formula & space group & system & theory & remark & result \\
\hline
chalcopyrite CuBSe$_{2}$ & #122 & Ti$_\text{Cu}$ center, 1 in 8 & DFT-r2SCAN & - & M$_{tot}$ per cell 2.925 μ_B; largest on-site spin moment 1.664 μ_B \\
GaSn2Bi & I-42d & - & SevenNet-l3i5 (machine-learned potential) & - & Hill shear modulus 6.30 GPa; Hill-averaged Young's modulus 17.58 GPa; second-order elastic constant C$_{11}$ 36.01 GPa; second-order elastic constant C$_{12}$ 23.53 GPa; second-order elastic constant C$_{13}$ 24.82 GPa; second-order elastic constant C$_{33}$ 36.05 GPa \\
Nb1 Ta8 & #139 & - & SevenNet-l3i5 (machine-learned potential) & - & second-order elastic constant C$_{44}$ 14.93 GPa; frequency of the highest optical mode at Γ in the computed cell 160.9 cm^-1; Poisson's ratio (Hill) 0.451; polycrystalline P-wave velocity 3.775 km s⁻¹; transverse acoustic velocity v$_{T}$ in polycrystalline form 1.128 km s⁻¹; θ$_{D}$ from the mean sound velocity 145.2 K \\
Cu1 Ru3 Y2 & #166 & - & DFT (LDA) & - & D(E) averaged from about 0.4 eV below to about 0.4 eV above E$_{F}$ 0.988 states/eV per atom \\
In2Ga4PSb5 & P3m1 & neutral Sb vacancy (site 5 of 5), 48-atom cell & DFT-r2SCAN & doubtful: the moment doesn't fit the electron count, so bands are partly filled on this k-mesh & M$_{tot}$ per cell 0.556 μ_B; largest on-site spin moment 0.062 μ_B \\
Cr1 Mn3 Ta2 & #166 & Mo$_\text{Ta}$ center, 1 in 8 & PBEsol+DMFT & - & maximum long-time d-shell magnetic moment in the paramagnetic phase 0.922 μ_B; largest instantaneous d-shell moment m$_{inst}$ 2.220 μ_B \\
Au5 Cu4 Mg1 & #123 & Va$_\text{Cu}^{0}$ center (next to 8 Au and 6 Cu), 40-atom cell, from the pure elements & r2SCAN+SOC & doubtful: it includes the strain energy of another functional's geometry & formation energy 0.58 eV \\
Co2 Hf2 In1(1 0 0) & #127 & 10.6 Å film & DFT (LDA) & - & workfunction 3.93 eV \\
Br5 Cs2 I1 Th1 & #107 & H$_\text{i}^{0}$ center, 36-atom cell, from the pure elements & MACE-MPA-0 (machine-learned potential) & - & formation energy 2.25 eV \\
Al1 Ca1 Pt1 & - & film with its surfaces parallel to the (100) planes, about 7 Å thick, with Ga for the outermost Al & DFT-PBEsol & - & average distance from each atom to its closest neighbor 2.605 Å; thickness t measured between outermost atomic centres 7.019 Å; separation between a replacement atom and the closest atom in the rest of the thin film 2.425 Å \\
4H-SnS$_{2}$ & - & Li$_\text{Sn}$ center, 1 in 8 & DFT (LDA) & doubtful: the moment doesn't fit the electron count, so bands are partly filled on this k-mesh & M$_{tot}$ per cell 2.852 μ_B; largest on-site spin moment 0.235 μ_B \\
Co4 Ge4 Nb2 Zr1 & #71 & - & DFT-HSE06 & - & average volume per atom 13.9 Å³/atom \\
Au1 Nb2(1 0 0) & #129 & 5.0 Å film & r2SCAN+rVV10 & - & workfunction 3.90 eV \\
Ni1 Pd1 Zn5 & #123 & Va$_\text{Ni}^{0}$ center, 28-atom cell, from the pure elements & MACE-MPA-0 (machine-learned potential) & doubtful: it relaxed to a cell whose proportions differ from the given one's by over 8% & formation energy 0.44 eV \\
Hf1 N7 Zr6 & #12 & Va$_\text{N}^{0}$ center (site 3 of 4), 28-atom cell, from the pure elements & DFT-r2SCAN & - & formation energy 3.53 eV \\
Cr4 Mg1 S8 & #166 & Ti$_\text{Cr}$ center (site 2 of 2), 1 in 8 & WC & - & D(E) averaged from about 0.4 eV below to about 0.4 eV above E$_{F}$ 0.429 states/eV per atom; spin polarization near the Fermi level 84.43 %; M$_{tot}$ per cell 18.09 μ_B; largest on-site spin moment 2.728 μ_B \\
BaAgBi & P4/nmm & (100) surface, 10.0 Å film & DFT-HSE06 & - & calculated band gap 0.44 eV \\
Bi1 Ga2 Sn2 & #139 & Va$_\text{Bi}^{0}$ center, 25-atom cell & DFT-PBEsol & - & D(E) averaged from about 0.4 eV below to about 0.4 eV above E$_{F}$ 0.498 states/eV per atom \\
Bi1 Ir1 S1(1 0 0) & #29 & 6.1 Å film & rVV10 & doubtful: it includes the strain energy of another functional's geometry & surface energy σ 1.00 J/m^2 \\
Ag1 Au4 Pt1 & #36 & Ag$_\text{Au}^{0}$ center (next to 3 Ag, 7 Au and 2 Pt), 36-atom cell & v2-sregTM & - & D(E) averaged from about 0.4 eV below to about 0.4 eV above E$_{F}$ 0.348 states/eV per atom \\
Se8 Sn2 Ta1 Ti1 & #12 & Va$_\text{Se}^{0}$ center (site 1 of 4), 24-atom cell & HSE06+D3(BJ) & - & D(E) averaged from about 0.4 eV below to about 0.4 eV above E$_{F}$ 0.266 states/eV per atom \\
Ag2 Cu3(1 0 0) & #123 & 9.8 Å film & WC & - & calculated band gap 0.00 eV \\
Au1 Ca5 Zn4(1 1 0) & #123 & 7.6 Å film & DFT-HSE06 & doubtful: it includes the strain energy of another functional's geometry & surface energy σ 0.69 J/m^2 \\
N2 Rb1 V1 & #122 & - & DD-r2SCANH & - & calculated band gap 1.24 eV \\
Bi2 Eu3 F4 S4 & #139 & isolated sheet, 1 layer & HSE06+D3(BJ) & - & total magnetic moment per atom 1.59 μB per atom \\
Si3 Yb1 & #139 & Va$_\text{Yb}^{0}$ center (12-fold site), 64-atom cell & DFT-r2SCAN & - & average outward relaxation of the first-neighbor shell around the defect -0.079 Å; displacement d$_{max}$ of the most displaced host atom 0.088 Å \\
Hf1 Ir1 Rh1 Sn1 & #119 & Va$_\text{Ir}^{0}$ center, 32-atom cell & DFT-HSE06 & doubtful: the average over energy may be far from the value at the Fermi level itself, and can even change the other way & D(E) averaged from about 0.4 eV below to about 0.4 eV above E$_{F}$ 0.188 states/eV per atom \\
Au4GaSnSb2 & I4/mmm & - & DFT (LDA) & - & calculated band gap 0.00 eV \\
C1 Sc1 Sn1 Zr1 & #187 & - & BEEF-vdW & - & calculated band gap 0.00 eV \\
ordered Al$_{1.5}$InGa$_{0.5}$NAs$_{2}$ & #8 & - & DFT-PBEsol & doubtful: the cell and its end members may not have kept one structure & ΔH$_{mix}$ relative to In$_{5}$GaN$_{2}$As$_{4}$ (Cm) and Al$_{5}$GaN$_{2}$As$_{4}$ (Cm) 38.88 meV atom⁻¹ \\
In2 Mg1 Sc3 & - & film with its surfaces parallel to the (110) planes, about 8 Å thick & DFT-PBEsol & - & workfunction 3.99 eV \\
Co5NiAl6 & P2/m & - & HSE12s & - & D(E) averaged from about 0.4 eV below to about 0.4 eV above E$_{F}$ 0.256 states/eV per atom \\